First-principles data

diffusion of the W vacancy along the (211) twin boundary in C11b WSi2 was studied in GGA-PBEsol (remark: not checked against measurements; may depend on the cell's width), where its segregation energy relative to the same defect in bulk WSi$_{2}$ (negative = favourable) equals -0.43 eV.